Calculated properties

MACE-MPA-0 (machine-learned potential) run on TiTa3C3Si (R3m, rhombohedral) finished: single-crystal elastic constant C44 = 44.93 GPa, VRH Poisson's ratio = 0.339, polycrystalline longitudinal sound velocity = 5.290 km s⁻¹, transverse elastic wave velocity in the polycrystal = 2.609 km s⁻¹, Debye temperature (elastic) = 377.4 K
SevenNet-0 (machine-learned potential) run on Pt8Al (I4/mmm) finished: single-crystal elastic constant C44 = 52.59 GPa, VRH Poisson's ratio = 0.423, polycrystalline longitudinal sound velocity = 3.694 km s⁻¹, transverse elastic wave velocity in the polycrystal = 1.348 km s⁻¹, Debye temperature (elastic) = 182.6 K
MACE-MPA-0 (machine-learned potential) run on MnCo5Ga4 (P4/mmm, tetragonal) finished: single-crystal elastic constant C44 = 115.6 GPa, VRH Poisson's ratio = 0.285, polycrystalline longitudinal sound velocity = 5.740 km s⁻¹, transverse elastic wave velocity in the polycrystal = 3.148 km s⁻¹, Debye temperature (elastic) = 457.0 K
PET-MAD-S 1.6+D3(BJ) (machine-learned potential) run on PoPBr (P3m1, trigonal) finished: single-crystal elastic constant C44 = 14.04 GPa, VRH Poisson's ratio = 0.228, polycrystalline longitudinal sound velocity = 2.662 km s⁻¹, transverse elastic wave velocity in the polycrystal = 1.580 km s⁻¹, Debye temperature (elastic) = 169.8 K
MACE-MPA-0 (machine-learned potential) run on Ag5Sn2 (P4/mmm, tetragonal) finished: single-crystal elastic constant C44 = 26.63 GPa, VRH Poisson's ratio = 0.431, polycrystalline longitudinal sound velocity = 2.826 km s⁻¹, transverse elastic wave velocity in the polycrystal = 0.986 km s⁻¹, Debye temperature (elastic) = 120.5 K
PBEsol run on LiHg2TlSe4 (I-42m) finished: single-crystal elastic constant C44 = 17.97 GPa, VRH Poisson's ratio = 0.359, polycrystalline longitudinal sound velocity = 2.800 km s⁻¹, transverse elastic wave velocity in the polycrystal = 1.314 km s⁻¹, Debye temperature (elastic) = 145.2 K
MACE-MPA-0 (machine-learned potential) run on Rb2CuCl3 (I4/mmm, tetragonal) finished: single-crystal elastic constant C44 = 3.79 GPa, VRH Poisson's ratio = 0.287, polycrystalline longitudinal sound velocity = 2.695 km s⁻¹, transverse elastic wave velocity in the polycrystal = 1.472 km s⁻¹, Debye temperature (elastic) = 154.1 K
PET-OMat-S (machine-learned potential) run on Ni3In2 (P-3m1, trigonal) finished: single-crystal elastic constant C44 = 41.85 GPa, VRH Poisson's ratio = 0.406, polycrystalline longitudinal sound velocity = 4.061 km s⁻¹, transverse elastic wave velocity in the polycrystal = 1.617 km s⁻¹, Debye temperature (elastic) = 216.6 K
PET-OMat-S (machine-learned potential) run on TiNi2Zn (P4/mmm, tetragonal) finished: single-crystal elastic constant C44 = 70.24 GPa, VRH Poisson's ratio = 0.372, polycrystalline longitudinal sound velocity = 5.243 km s⁻¹, transverse elastic wave velocity in the polycrystal = 2.368 km s⁻¹, Debye temperature (elastic) = 339.7 K
PET-OMat-S (machine-learned potential) run on KMnAs (P4/nmm, tetragonal), at 4.5 GPa (remark: doubtful: it relaxed to a cell whose proportions differ from the given one's by over 8%) finished: single-crystal elastic constant C44 = 16.32 GPa, VRH Poisson's ratio = 0.308, polycrystalline longitudinal sound velocity = 4.156 km s⁻¹, transverse elastic wave velocity in the polycrystal = 2.188 km s⁻¹, Debye temperature (elastic) = 265.9 K
PET-OMat-S (machine-learned potential) run on BaPtCdGa2 (I-4m2, tetragonal) finished: single-crystal elastic constant C44 = 12.70 GPa, VRH Poisson's ratio = 0.384, polycrystalline longitudinal sound velocity = 2.794 km s⁻¹, transverse elastic wave velocity in the polycrystal = 1.212 km s⁻¹, Debye temperature (elastic) = 141.8 K
EAM (force field) run on TiNi2Al5 (I4/mmm, tetragonal) (remark: doubtful: it relaxed to a cell whose proportions differ from the given one's by over 8%) finished: single-crystal elastic constant C44 = 40.83 GPa, VRH Poisson's ratio = 0.310, polycrystalline longitudinal sound velocity = 5.319 km s⁻¹, transverse elastic wave velocity in the polycrystal = 2.793 km s⁻¹, Debye temperature (elastic) = 372.4 K
MACE-MPA-0 (machine-learned potential) run on RbCoO6Br (P312, trigonal) finished: single-crystal elastic constant C44 = 12.81 GPa, VRH Poisson's ratio = 0.324, polycrystalline longitudinal sound velocity = 4.815 km s⁻¹, transverse elastic wave velocity in the polycrystal = 2.457 km s⁻¹, Debye temperature (elastic) = 334.2 K
MACE-MPA-0 (machine-learned potential) run on Nb5Ni2 (I4/mmm, tetragonal) finished: single-crystal elastic constant C44 = 40.40 GPa, VRH Poisson's ratio = 0.366, polycrystalline longitudinal sound velocity = 5.399 km s⁻¹, transverse elastic wave velocity in the polycrystal = 2.479 km s⁻¹, Debye temperature (elastic) = 329.1 K
SevenNet-0 (machine-learned potential) run on MnPt4Ni5 (P4/m) finished: single-crystal elastic constant C44 = 91.85 GPa, VRH Poisson's ratio = 0.352, polycrystalline longitudinal sound velocity = 4.410 km s⁻¹, transverse elastic wave velocity in the polycrystal = 2.105 km s⁻¹, Debye temperature (elastic) = 300.0 K
PBEsol run on NbRu2Li (Fm-3m, cubic) finished: single-crystal elastic constant C44 = 67.22 GPa, VRH Poisson's ratio = 0.347, polycrystalline longitudinal sound velocity = 5.644 km s⁻¹, transverse elastic wave velocity in the polycrystal = 2.728 km s⁻¹, Debye temperature (elastic) = 381.1 K
EAM (force field) run on Ti3Co5 (P4/mmm, tetragonal) finished: single-crystal elastic constant C44 = 93.86 GPa, VRH Poisson's ratio = 0.383, polycrystalline longitudinal sound velocity = 5.294 km s⁻¹, transverse elastic wave velocity in the polycrystal = 2.309 km s⁻¹, Debye temperature (elastic) = 327.6 K
PET-OMat-S (machine-learned potential) run on Pb6SSe4Te (P3m1, trigonal) finished: single-crystal elastic constant C44 = 35.53 GPa, VRH Poisson's ratio = 0.279, polycrystalline longitudinal sound velocity = 3.057 km s⁻¹, transverse elastic wave velocity in the polycrystal = 1.692 km s⁻¹, Debye temperature (elastic) = 179.8 K
SevenNet-l3i5+D3(BJ) (machine-learned potential) run on Rb5RhTeO2 (P4/mmm), on the lattice of Rb5RhSeO2 finished: single-crystal elastic constant C44 = 7.27 GPa, VRH Poisson's ratio = 0.332, polycrystalline longitudinal sound velocity = 3.182 km s⁻¹, transverse elastic wave velocity in the polycrystal = 1.597 km s⁻¹, Debye temperature (elastic) = 168.1 K
PET-OMAD-S (machine-learned potential) run on copper selenophosphate (I-42m, tetragonal) finished: single-crystal elastic constant C44 = 38.93 GPa, VRH Poisson's ratio = 0.335, polycrystalline longitudinal sound velocity = 4.450 km s⁻¹, transverse elastic wave velocity in the polycrystal = 2.218 km s⁻¹, Debye temperature (elastic) = 273.1 K
SevenNet-l3i5 (machine-learned potential) run on Eu2H3F (P-3m1) finished: single-crystal elastic constant C44 = 19.93 GPa, VRH Poisson's ratio = 0.361, polycrystalline longitudinal sound velocity = 3.429 km s⁻¹, transverse elastic wave velocity in the polycrystal = 1.599 km s⁻¹, Debye temperature (elastic) = 226.2 K
MACE-MPA-0 (machine-learned potential) run on KBeP (P6_3/mmc, hexagonal) finished: single-crystal elastic constant C44 = 17.20 GPa, VRH Poisson's ratio = 0.229, polycrystalline longitudinal sound velocity = 6.835 km s⁻¹, transverse elastic wave velocity in the polycrystal = 4.054 km s⁻¹, Debye temperature (elastic) = 481.3 K
SevenNet-0 (machine-learned potential) run on Ni12MgSi3 (P4/mmm, tetragonal) finished: single-crystal elastic constant C44 = 75.10 GPa, VRH Poisson's ratio = 0.349, polycrystalline longitudinal sound velocity = 5.804 km s⁻¹, transverse elastic wave velocity in the polycrystal = 2.796 km s⁻¹, Debye temperature (elastic) = 420.2 K
SevenNet-0 (machine-learned potential) run on HfW2 (P6_3/mmc, hexagonal) finished: single-crystal elastic constant C44 = 46.34 GPa, VRH Poisson's ratio = 0.393, polycrystalline longitudinal sound velocity = 4.236 km s⁻¹, transverse elastic wave velocity in the polycrystal = 1.777 km s⁻¹, Debye temperature (elastic) = 226.2 K
MACE-MPA-0 (machine-learned potential) run on Ta4RhNi (I422, tetragonal) finished: single-crystal elastic constant C44 = 59.96 GPa, VRH Poisson's ratio = 0.387, polycrystalline longitudinal sound velocity = 4.696 km s⁻¹, transverse elastic wave velocity in the polycrystal = 2.015 km s⁻¹, Debye temperature (elastic) = 266.5 K
MACE-MPA-0 (machine-learned potential) run on Cs2Ba2PAs (P4mm, tetragonal) finished: single-crystal elastic constant C44 = 3.49 GPa, VRH Poisson's ratio = 0.275
MACE-MPA-0 (machine-learned potential) run on Sc2Ni3MnGe4 (P-4m2, tetragonal) finished: single-crystal elastic constant C44 = 47.64 GPa, VRH Poisson's ratio = 0.356, polycrystalline longitudinal sound velocity = 5.017 km s⁻¹, transverse elastic wave velocity in the polycrystal = 2.370 km s⁻¹, Debye temperature (elastic) = 318.6 K
PBEsol run on NaCrSe2 (P-3m1, trigonal) finished: single-crystal elastic constant C44 = 26.19 GPa, highest spin moment of any atom = 2.955 μ_B, E_MCA (positive: easy axis, negative: easy plane) = 0.007 meV per atom, magnetocrystalline anisotropy constant K (K > 0 for an easy axis) = 0.055 MJ/m³, atomic orbital magnetic moment (most magnetic element) = 0.004 μ_B, VRH Poisson's ratio = 0.257; vs experiment: NaCrSe2 (R-3m): ordered moment = 2.36 μB (for Cr, powder neutron diffraction)
PET-OMAD-S (machine-learned potential) run on Sc4ZnC2Pb (P-6m2, hexagonal) finished: single-crystal elastic constant C44 = 28.83 GPa, VRH Poisson's ratio = 0.275, polycrystalline longitudinal sound velocity = 4.821 km s⁻¹, transverse elastic wave velocity in the polycrystal = 2.688 km s⁻¹, Debye temperature (elastic) = 343.1 K
MACE-MPA-0 (machine-learned potential) run on Ta3Au2 (I4/mmm, tetragonal) finished: single-crystal elastic constant C44 = 82.74 GPa, VRH Poisson's ratio = 0.358, polycrystalline longitudinal sound velocity = 4.009 km s⁻¹, transverse elastic wave velocity in the polycrystal = 1.888 km s⁻¹, Debye temperature (elastic) = 242.4 K
PET-OMAD-S (machine-learned potential) run on InSnSb (R3m, rhombohedral) finished: single-crystal elastic constant C44 = 22.78 GPa, VRH Poisson's ratio = 0.324, polycrystalline longitudinal sound velocity = 2.771 km s⁻¹, transverse elastic wave velocity in the polycrystal = 1.415 km s⁻¹, Debye temperature (elastic) = 153.8 K
PET-OMAD-S (machine-learned potential) run on KPb3 (R-3m, rhombohedral) finished: single-crystal elastic constant C44 = 10.38 GPa, VRH Poisson's ratio = 0.285, polycrystalline longitudinal sound velocity = 1.864 km s⁻¹, transverse elastic wave velocity in the polycrystal = 1.022 km s⁻¹, Debye temperature (elastic) = 106.7 K